Calculated properties

| compound | symmetry | case | theory | net spin moment [μ_B/atom] |
|---|---|---|---|---|
| FePt4(110) surface | #87 | 8.7 Å film | DFT-HSE06 | 1.09 |